## MnMo₂O₇ (P6₃/m)
r²SCAN+U results
largest local moment: 4.19 Bohr magnetons
saturation magnetization: 0.00 T
energy gain of the FM state over the most stable alternative spin configuration: -3 meV per magnetic atom

## K₅Ni₂F₁₂ (R-3m)
r²SCAN+U results
remark: the magnetic order is undecided
total magnetic moment per atom: 0.1 μB/atom

## Sc₂CoRh (Fm-3m)
r²SCAN results
E_form: -0.7 eV atom⁻¹

## Ta₅WSe₃ (Pmmn)
r²SCAN results
total magnetic moment per atom: 0.0 μB/atom

## CsCuNpS3 (Cmcm)
r²SCAN results
E_form: -1.6 eV atom⁻¹

## RhAsO₄ (I4₁md)
HSE results
theoretical E_gap: 1.5 eV

## TaFe4Al8 (I4/mmm)
r²SCAN results
E_form: -0.3 eV atom⁻¹

## SrSmAl₈ (C2/m)
r²SCAN results
density ρ: 3.57 g/cm^3
D(E_F): 0.465 per eV per atom